First-principles data

Compound  Case  Method  Remark  Result
the reaction Ru(Me-amd)2(CO)2* → Ru(Me-amd)2(CO)* + CO* on Al-terminated RuAl(100) precovered with 13.6 H per nm²  1.61 nm² cell, Me-amd: N,N'-dimethylacetamidinate  harmonic transition-state theory on RPBE//rev-vdW-DF2  the barrier may be far too high, as the path may not begin at the reactant's lowest pose; the saddle is mainly another motion than the bond's breaking; may be too fast, as any rise to the separated fragments isn't counted  log10 of the forward rate constant in s⁻¹ (200 °C) -4.1; log10 of the forward rate constant in s⁻¹ (300 °C) -1.2; log10 of the forward rate constant in s⁻¹ (400 °C) 0.9; log10 of the reaction probability per collision from the gas (300 °C, if the layer doesn't block it) -16.5
the reaction TiCpCl3* → TiCl3* + (Cp)* on Si-terminated C54-TiSi2(111) precovered with 8.8 Si per nm²  1.36 nm² cell  harmonic transition-state theory on optB88-vdW//rev-vdW-DF2  the same calculation in rev-vdW-DF2 missed its lab check on clean surfaces' barriers; may be too fast, as any rise to the separated fragments isn't counted  log10 of the forward rate constant in s⁻¹ (200 °C) -4.1; log10 of the forward rate constant in s⁻¹ (300 °C) -1.2; log10 of the forward rate constant in s⁻¹ (400 °C) 0.8; log10 of the reaction probability per collision from the gas (300 °C) -12.5
reaction MoH2Cp2* + H* → MoHCp2* + H2* on Mo(110)  -  harmonic transition-state theory on RPBE//rev-vdW-DF2  an adsorbate's ring lies on the surface, and has nearly left its metal; the barrier may be far too high, as the path may not begin at the reactant's lowest pose; probably too high; only an estimate, as no saddle converged  log10 of the forward rate constant in s⁻¹ (200 °C, per site at unit coverages) -13.8; log10 of the forward rate constant in s⁻¹ (300 °C, per site at unit coverages) -8.5; log10 of the forward rate constant in s⁻¹ (400 °C, per site at unit coverages) -4.8; log10 of the backward rate constant in s⁻¹ (300 °C, per site at unit coverages) -2.9
isomerization of the cyclic adsorbate cyclo[C(CH3)(NCH3)N(CH3)Si]* to ring-opened SiC(CH3)(NCH3)2* on Co(0001)  -  harmonic transition-state theory on optB88-vdW//rev-vdW-DF2  the same calculation in rev-vdW-DF2 missed its lab check on barriers; an earlier saddle may be higher; only an estimate, as no saddle converged  log10 of the forward rate constant in s⁻¹ (200 °C) 5.1; log10 of the forward rate constant in s⁻¹ (300 °C) 6.4; log10 of the forward rate constant in s⁻¹ (400 °C) 7.4; log10 of the backward rate constant in s⁻¹ (300 °C) 10.9
reaction Ir(MeCp)(chd)* → Ir(MeCp)* + chd* on Ir(211)  chd: 1,3-cyclohexadiene  harmonic transition-state theory on rev-vdW-DF2  this method missed its lab check on barriers; an adsorbate's ring lies on the surface, and has nearly left its metal; DFT didn't follow the whole path; an earlier saddle may be higher  log10 of the forward rate constant in s⁻¹ (200 °C) 7.2; log10 of the forward rate constant in s⁻¹ (300 °C) 8.2; log10 of the forward rate constant in s⁻¹ (400 °C) 8.9
bond scission in SiH4* yielding SiH3* + H* on Si-terminated NbSi2(10-12) after adsorption of an additional 13.7 Si atoms nm⁻²  supercell area of 1.53 nm²  harmonic transition-state theory on optB88-vdW//rev-vdW-DF2  the same calculation in rev-vdW-DF2 missed its lab check on clean surfaces' barriers; the layer has a lower arrangement that the search missed  log10 of the forward rate constant in s⁻¹ (200 °C) 3.6; log10 of the forward rate constant in s⁻¹ (300 °C) 4.9; log10 of the forward rate constant in s⁻¹ (400 °C) 5.8; log10 of the backward rate constant in s⁻¹ (300 °C, per site at unit coverages) -1.5; log10 of the reaction probability per collision from the gas (300 °C) -5.9
reaction Mo((CH3)3CNH)((CH3)3CN)(NH)* → Mo((CH3)3CNH)((CH3)3CN)N* + H* on Mo/N-terminated β-Mo2N(001)  -  harmonic transition-state theory on optB88-vdW//rev-vdW-DF2  the same calculation in rev-vdW-DF2 missed its lab check on barriers  log10 of the forward rate constant in s⁻¹ (200 °C) 4.8; log10 of the forward rate constant in s⁻¹ (300 °C) 6.3; log10 of the forward rate constant in s⁻¹ (400 °C) 7.3; log10 of the backward rate constant in s⁻¹ (300 °C, per site at unit coverages) 4.3
cyclo[CH(SiH2)CHCHCHCH]* → Cp(ads) + SiH2* on the Si-terminated (110) surface of Mo5Si3  -  harmonic transition-state theory on RPBE//rev-vdW-DF2  -  log10 of the forward rate constant in s⁻¹ (200 °C) 3.6; log10 of the forward rate constant in s⁻¹ (300 °C) 5.4; log10 of the forward rate constant in s⁻¹ (400 °C) 6.7; log10 of the backward rate constant in s⁻¹ (300 °C, per site at unit coverages) 8.9
surface dissociation step SiHI3* + * → SiI3* + H* on Co/Si-terminated CoSi2(110)  -  harmonic transition-state theory on r2SCAN+rVV10//rev-vdW-DF2  the same calculation in rev-vdW-DF2 missed its lab check on barriers; it probably has a faster way to split; the saddle is mainly another motion than the bond's breaking  log10 of the forward rate constant in s⁻¹ (200 °C) 9.2; log10 of the forward rate constant in s⁻¹ (300 °C) 9.8; log10 of the forward rate constant in s⁻¹ (400 °C) 10.2; log10 of the backward rate constant in s⁻¹ (300 °C, per site at unit coverages) -1.3; log10 of the reaction probability per collision from the gas (300 °C) 0.0
loss of one F atom from adsorbed RhF6 to the Rh(111) surface, leaving RhF5* and F*, at an oxygen precoverage of 9.9 atoms per nm²  supercell area of 1.01 nm²  harmonic transition-state theory on RPBE//rev-vdW-DF2  the layer rearranges into a higher form than its reference, and a lower one may exist; the barrier may be too high, as the path starts above the reactants' lowest state; the search may have missed a lower arrangement of the layer; no saddle was found on the path; may be too fast, as any rise to the separated fragments isn't counted  log10 of the forward rate constant in s⁻¹ (200 °C) -3.2; log10 of the forward rate constant in s⁻¹ (300 °C) -0.2; log10 of the forward rate constant in s⁻¹ (400 °C) 2.0
surface reaction RuOF4(ads) + H(ads) → RuOF3(ads) + HF(ads) on Ru(0001) bearing 11.8 preadsorbed H per nm²  supercell area of 1.02 nm²  harmonic transition-state theory on rev-vdW-DF2  this method missed its lab check on clean surfaces' barriers; the barrier may be too low, as DFT didn't follow the whole path; DFT didn't follow the whole path; may be too fast, as any rise to the separated fragments isn't counted  log10 of the forward rate constant in s⁻¹ (200 °C, per site at unit coverages) 5.2; log10 of the forward rate constant in s⁻¹ (300 °C, per site at unit coverages) 6.7; log10 of the forward rate constant in s⁻¹ (400 °C, per site at unit coverages) 7.8
dissociation of SiCl2F2* into SiCl2F* and F* on the Si-terminated HfSi(210) surface (lattice parameters b < c < a)  -  harmonic transition-state theory on rev-vdW-DF2  this method missed its lab check on barriers; DFT didn't follow the whole path  log10 of the forward rate constant in s⁻¹ (200 °C) 8.6; log10 of the forward rate constant in s⁻¹ (300 °C) 9.2; log10 of the forward rate constant in s⁻¹ (400 °C) 9.6; log10 of the backward rate constant in s⁻¹ (300 °C, per site at unit coverages) -5.9; log10 of the reaction probability per collision from the gas (300 °C) -2.7
reaction Al(acac)I2* → AlI2* + acac* on Al/Cu-terminated θ-CuAl2(101)  acac: acetylacetonate  harmonic transition-state theory on RPBE//rev-vdW-DF2  the path may rise further; only an estimate, as no saddle converged; the reactant is unbound in this method, so this means little  log10 of the forward rate constant in s⁻¹ (200 °C) 13.0; log10 of the forward rate constant in s⁻¹ (300 °C) 13.1; log10 of the forward rate constant in s⁻¹ (400 °C) 13.1
step cyclo[CH(SiI3)CHCHCHCH]* → (C5H5)* + SiI3* on Ni/Si-terminated NiSi(010) (axes b < a < c)  -  harmonic transition-state theory on rev-vdW-DF2  this method missed its lab check on barriers  log10 of the forward rate constant in s⁻¹ (200 °C) 3.3; log10 of the forward rate constant in s⁻¹ (300 °C) 5.1; log10 of the forward rate constant in s⁻¹ (400 °C) 6.4; log10 of the reaction probability per collision from the gas (300 °C) 0.0
the reaction Al(CH3)2Cl* → Al(CH3)Cl* + CH3* on Al/Sc-terminated Al3Sc(111) precovered with 16.4 Al per nm²  1.16 nm² cell  harmonic transition-state theory on optB88-vdW//rev-vdW-DF2  the same calculation in rev-vdW-DF2 missed its lab check on clean surfaces' barriers; the surface itself rearranges; an adsorbed state may be short-lived; the saddle has no imaginary mode on a rigid slab; may be too fast, as any rise to the separated fragments isn't counted  log10 of the forward rate constant in s⁻¹ (200 °C) 9.4; log10 of the forward rate constant in s⁻¹ (300 °C) 9.8; log10 of the forward rate constant in s⁻¹ (400 °C) 10.1
Al(CH3)3Br(ads) → Al(CH3)3(ads) + Br(ads) on Al3Ta(110) (Al termination, C precoverage 8.6 nm⁻²)  supercell area of 1.4 nm²  harmonic transition-state theory on r2SCAN+rVV10//rev-vdW-DF2  the same calculation in rev-vdW-DF2 missed its lab check on clean surfaces' barriers; the surface itself rearranges; the layer rearranges into a lower form than its reference; the layer has a lower arrangement that the search missed; counts from the reactant's rearranged layer; may include a further rebuilding of the surface  log10 of the forward rate constant in s⁻¹ (200 °C) 5.8; log10 of the forward rate constant in s⁻¹ (300 °C) 7.2; log10 of the forward rate constant in s⁻¹ (400 °C) 8.2
reaction Mo(N(CH3)2)* + H* → Mo* + HN(CH3)2* on Mo/Si-terminated tetragonal MoSi2(110)  -  harmonic transition-state theory on optB88-vdW//rev-vdW-DF2  the same calculation in rev-vdW-DF2 missed its lab check on barriers; the saddle is only one stage's, and another may be higher; DFT didn't follow the whole path  log10 of the forward rate constant in s⁻¹ (200 °C, per site at unit coverages) 1.0; log10 of the forward rate constant in s⁻¹ (300 °C, per site at unit coverages) 2.9; log10 of the forward rate constant in s⁻¹ (400 °C, per site at unit coverages) 4.3; log10 of the backward rate constant in s⁻¹ (300 °C, per site at unit coverages) 8.5
reaction Hf(NH2)CpCl* → Hf(NH2)(Cp)* + Cl* on Hf/N-terminated HfN(100)  -  harmonic transition-state theory on RPBE//rev-vdW-DF2  -  log10 of the forward rate constant in s⁻¹ (200 °C) 7.2; log10 of the forward rate constant in s⁻¹ (300 °C) 8.1; log10 of the forward rate constant in s⁻¹ (400 °C) 8.8; log10 of the backward rate constant in s⁻¹ (300 °C, per site at unit coverages) 7.1
reaction Si3H8* → SiH3SiH2* + SiH3* on Ru/Si-terminated CsCl-type RuSi(110) precovered with 3.1 PF3 per nm²  supercell area of 0.97 nm²  harmonic transition-state theory on RPBE//rev-vdW-DF2  an adsorbate has partly split; it may split as it lands; the saddle has no imaginary mode on a rigid slab; the barrier may be too low, as DFT didn't follow the whole path  log10 of the forward rate constant in s⁻¹ (200 °C) 1.5; log10 of the forward rate constant in s⁻¹ (300 °C) 3.4; log10 of the forward rate constant in s⁻¹ (400 °C) 4.7
CH2CH(ads) → C2H2(ads) + H(ads) on Al/Cu-terminated η2-CuAl(001) in the b < c < a axis setting  -  harmonic transition-state theory on RPBE//rev-vdW-DF2  -  log10 of the forward rate constant in s⁻¹ (200 °C) 4.0; log10 of the forward rate constant in s⁻¹ (300 °C) 5.7; log10 of the forward rate constant in s⁻¹ (400 °C) 6.9; log10 of the backward rate constant in s⁻¹ (300 °C, per site at unit coverages) 5.7
CH2C(O)O(a) → CHC(O)O(a) + H(a) on the Pt(111) facet  -  harmonic transition-state theory on optB88-vdW//rev-vdW-DF2  the same calculation in rev-vdW-DF2 missed its lab check on barriers  log10 of the forward rate constant in s⁻¹ (200 °C) 7.2; log10 of the forward rate constant in s⁻¹ (300 °C) 8.3; log10 of the forward rate constant in s⁻¹ (400 °C) 9.1; log10 of the backward rate constant in s⁻¹ (300 °C, per site at unit coverages) 7.1
reaction Al(CH3CH(CH2)CH3)3* → Al(CH3CH(CH2)CH3)2* + CH3CH(CH2)CH3* on Al/Ni-terminated NiAl(110) precovered with 1.2 acac per nm²  1.64 nm² cell, acac: acetylacetonate  harmonic transition-state theory on rev-vdW-DF2  this method missed its lab check on clean surfaces' barriers; the saddle has no imaginary mode on a rigid slab; may be too fast, as any rise to the separated fragments isn't counted  log10 of the forward rate constant in s⁻¹ (200 °C) 10.5; log10 of the forward rate constant in s⁻¹ (300 °C) 10.9; log10 of the forward rate constant in s⁻¹ (400 °C) 11.2; log10 of the reaction probability per collision from the gas (300 °C, if the layer doesn't block it) 0.0
bond scission in MoCl5* yielding MoCl4* + Cl* on Si-terminated Mo3Si(110) after adsorption of an additional 8.9 Si atoms nm⁻²  supercell area of 1.35 nm²  harmonic transition-state theory on r2SCAN+rVV10//rev-vdW-DF2  the same calculation in rev-vdW-DF2 missed its lab check on clean surfaces' barriers; it may split as it lands; further bonds break past the saddle  log10 of the forward rate constant in s⁻¹ (200 °C) 6.9; log10 of the forward rate constant in s⁻¹ (300 °C) 7.9; log10 of the forward rate constant in s⁻¹ (400 °C) 8.5
reaction Al(EtCp)Cl2* → AlCl2* + (EtCp)* on Al/Co-terminated CoAl(110)  -  harmonic transition-state theory on optB88-vdW//rev-vdW-DF2  the same calculation in rev-vdW-DF2 missed its lab check on barriers; an adsorbate's ring lies on the surface, and has nearly left its metal; the program warned about an electronic state  log10 of the forward rate constant in s⁻¹ (200 °C) 7.6; log10 of the forward rate constant in s⁻¹ (300 °C) 8.6; log10 of the forward rate constant in s⁻¹ (400 °C) 9.4
the reaction cyclo[CH(CH3)CH2N(CH3)2SiO]* → SiN(CH2CH(CH3)(O))(CH3)2* on Ni(111)  -  harmonic transition-state theory on r2SCAN+rVV10//rev-vdW-DF2  the same calculation in rev-vdW-DF2 missed its lab check on barriers  log10 of the forward rate constant in s⁻¹ (200 °C) 0.0; log10 of the forward rate constant in s⁻¹ (300 °C) 2.2; log10 of the forward rate constant in s⁻¹ (400 °C) 3.7; log10 of the backward rate constant in s⁻¹ (300 °C) 8.4
surface dissociation step Ti(CH3)Cl3* + * → Ti(CH2)Cl3* + H* on Si/Ti-terminated Ti5Si3(0001)  -  harmonic transition-state theory on RPBE//rev-vdW-DF2  the program warned about an electronic state; it probably has a faster way to split  log10 of the forward rate constant in s⁻¹ (200 °C) 4.9; log10 of the forward rate constant in s⁻¹ (300 °C) 6.2; log10 of the forward rate constant in s⁻¹ (400 °C) 7.1; log10 of the backward rate constant in s⁻¹ (300 °C, per site at unit coverages) -1.1; log10 of the reaction probability per collision from the gas (300 °C) -0.8